{"formula": "bcc Fe", "sg": "Im-3m", "case": "(110) surface, 17.7 Å film", "xc": "DFT (PBEsol)", "D(E) averaged from about 0.2 eV below to about 0.2 eV above EF [states/eV per atom]": 1.030, "near-EF spin polarization [%]": 30.68, "maximum site-projected spin moment [μB]": 2.430}
{"formula": "Ba₂TiNbO₆", "sg": "P4/mmm", "case": "neutral Ba interstitial (Baᵢ), 30-atom cell, chemical potentials of the pure elements", "xc": "MACE-MPA-0 (machine-learned potential)", "E_form [eV]": 11.07}
{"formula": "In3AlGa4As8", "sg": "Pm", "xc": "PET-OMAD-S (machine-learned potential)", "Hill shear modulus [GPa]": 30.10, "isotropic Young's modulus in the Voigt–Reuss–Hill (VRH) scheme [GPa]": 77.25, "maximum zone-centre vibrational frequency of the computational cell [cm⁻¹]": 339.8, "E_mix (ref. In₃Ga₅As₈ and In₃Al₅As₈, both Amm2) [meV/atom]": 0.248}
{"formula": "Ba₂ZrSnO₆", "sg": "Fm-3m", "case": "In atom occupying a Zr lattice site (InZr), 1 out of 4", "xc": "DFT (PBE)", "unit cell dimension a [Å]": 8.440, "mean dopant-site bond length (CN = 6) [Å]": 2.166, "relative change in volume per atom [%]": 0.807}
{"formula": "Ta₂WS₆", "sg": "Cm", "case": "isolated sheet, 1-layer slab", "xc": "optB88-vdW", "remark": "doubtful: it includes the strain energy of another functional's geometry", "enthalpy of formation [eV/atom]": -1.12}
{"formula": "Ru2CoNi3Al6", "sg": "Cmmm", "case": "neutral C interstitial, 36-atom cell, from the pure elements", "xc": "AM05", "remark": "doubtful: it includes the strain energy of another functional's geometry", "E_form [eV]": 2.40}
{"formula": "wurtzite AlN", "sg": "P6₃mc", "xc": "HSE06@PBE", "theoretical band gap [eV]": 5.39, "expt.": "band gap 6.2 eV (2H, direct)"}
{"formula": "Cd3HgZn4Se8", "sg": "R3m", "xc": "DFT (PBE)", "density [g/cm^3]": 5.572, "avg. NN distance rNN [Å]": 2.534, "unit cell dimension a [Å]": 8.424, "length of lattice vector c [Å]": 20.82, "mean bond length at the Cd site for 4-fold coordination [Å]": 2.648, "mean bond length at the Hg site for 4-fold coordination [Å]": 2.671}